Calculated properties

[RPBE] HfN (hafnium nitride) (space group Fm-3m), under [100] uniaxial tensile stress (remark: the same calculation in r2SCAN missed its lab check; in r2SCAN an instability sets in before the peak): ideal tensile strength (first peak of the true stress) = 25.0 GPa
[r²SCAN] AlN (space group P63mc), ordered alloy with Sc on 1 of 2 Al sites, wurtzite structure, neutral AlScN2 cell of symmetry P3m1, Sc fills whole (0001) planes, in tension along [0001], other stresses relaxed (remark: not checked against measurements; earlier instabilities weren't tested): ideal tensile strength (first peak of the true stress) = 30.7 GPa, engineering tensile strain at the peak stress = 20 %, change in the ideal tensile strength from the pure host's = -28.1 %
[RPBE] perfect crystal of fcc Cu, pulled normal to (111) at 0 K with the lateral lattice held and no shear, in its smallest cell, which allows no slip (remark: not checked against measurements): ideal tensile strength (the highest normal stress) = 18.8 GPa
[r²SCAN] GaN (gallium nitride) (space group P6_3mc), ordered alloy formed by replacing 1 out of every 4 Ga atoms with Sc, wurtzite, charge-neutral Ga3ScN4 supercell, space group P3m1, Sc occupying entire (0001) planes, uniaxial tension along [0001], other stress components relaxed (remark: not checked against measurements; earlier instabilities weren't tested): ideal tensile strength (first peak of the true stress) = 30.5 GPa, engineering tensile strain at the peak stress = 15 %, change in the ideal tensile strength from the pure host's = -11.8 %
[RPBE] Ge (space group Fd-3m), under a constant hydrostatic tension of 2 GPa, in tension along [111], other stresses relaxed, stress and strain counted from the hydrostatic state (remark: not checked against measurements): ideal tensile strength (first peak of the true stress) = 8.60 GPa, engineering tensile strain at the peak stress = 15 %
[RPBE] Ta (tantalum) (space group Im-3m), under [211] uniaxial tensile stress (remark: the same calculation in r2SCAN missed its lab check): ideal tensile strength (first peak of the true stress) = 13.9 GPa
[HSE06 on r²SCAN geometries] SiC (silicon carbide) (space group P6_3mc), 4H polytype, [0001] uniaxial tension, all other stress components zero (remark: the same calculation in r2SCAN missed its lab check): ideal tensile strength (estimated at r2SCAN's peak strain) = 51.2 GPa
[RPBE] Al (aluminum) (space group Fm-3m), stretched along [111] with all other stress components relaxed to a constant 2 GPa hydrostatic tension, stress and strain in excess of their hydrostatic values (remark: not checked against measurements; in r2SCAN an instability sets in before the peak): ideal tensile strength (first peak of the true stress) = 8.30 GPa, engineering tensile strain at the peak stress = 27.5 %
[PBEsol] Si (silicon) (space group Fd-3m), ordered alloy formed by replacing 1 out of every 16 Si atoms with Al, charge-neutral Si15Al cell with F-43m symmetry, under [111] uniaxial tensile stress, remaining stresses zero (remark: not checked against measurements; earlier instabilities weren't tested): ideal tensile strength (first peak of the true stress) = 19.1 GPa, engineering tensile strain at the peak stress = 20 %, change in the ideal tensile strength from the pure host's = -5.7 %
[RPBE] W (tungsten) (space group Im-3m), stretched along [100] with all other stress components relaxed to a constant 4 GPa hydrostatic pressure, stress and strain in excess of their hydrostatic values (remark: not checked against measurements): ideal tensile strength (first peak of the true stress) = 28.5 GPa, engineering tensile strain at the peak stress = 15 %
[PBEsol] BAs (boron arsenide) (space group F-43m), under [110] uniaxial tensile stress (remark: the same calculation in r2SCAN missed its lab check): ideal tensile strength (first peak of the true stress) = 32.4 GPa
[HSE06 on r²SCAN geometries] GaAs (space group F-43m), ordered alloy with Zn on 1 of 8 Ga sites, neutral Ga7ZnAs8 cell of symmetry F-43m, in tension along [111], other stresses relaxed (remark: not checked against measurements; a rough estimate, from a coarse k-mesh; earlier instabilities weren't tested): ideal tensile strength (estimated at r2SCAN's peak strain) = 13.3 GPa
[RPBE] RuAl (space group Pm-3m), under a constant hydrostatic tension of 2 GPa, in tension along [100], other stresses relaxed, stress and strain counted from the hydrostatic state (remark: not checked against measurements): ideal tensile strength (first peak of the true stress) = 20.6 GPa, engineering tensile strain at the peak stress = 15 %
[HSE06 on r²SCAN geometries] MgO (space group Fm-3m), in tension along [110], other stresses relaxed (remark: the same calculation in r2SCAN missed its lab check; in r2SCAN an instability sets in before the peak): ideal tensile strength (estimated at r2SCAN's peak strain) = 34.1 GPa
[PBEsol] NiAl (nickel monoaluminide) (space group Pm-3m), stretched along [111] with all other stress components relaxed to a constant 2 GPa hydrostatic tension, stress and strain in excess of their hydrostatic values (remark: not checked against measurements; in r2SCAN an instability sets in before the peak): ideal tensile strength (first peak of the true stress) = 22.1 GPa, engineering tensile strain at the peak stress = 25 %
[r²SCAN] perfect crystal of fcc Ir, pulled normal to (111) at 0 K with the lateral lattice held and no shear, in its smallest cell, which allows no slip (remark: not checked against measurements): ideal tensile strength (the highest normal stress) = 53.6 GPa